With r²SCAN on HSE06 geometries, we obtain for Ta_{Al} in corundum (Al2O3) (charge 0, spin 1, about C3 symmetry, nucleus: Al with 6 O at 1.84 to 1.98 Å, 3.57 Å from the atom with the most spin, mean of 3 alike) (remark: the sign means little, as η is near 1) a ²⁷Al nuclear quadrupole coupling constant (NQCC) of 2.27 MHz. With r²SCAN on HSE06 geometries, we obtain for the Hf_{Al}–N_{i} center in 2H-AlN (charge +1, spin 1/2, about C1 symmetry, nucleus: Al with 4 N at 1.86 to 1.89 Å, 5.21 Å from the atom with the most spin) a ²⁷Al nuclear quadrupole coupling constant (NQCC) of 2.31 MHz and a net unpaired spin inside the atomic Voronoi polyhedron of 0.004 electrons.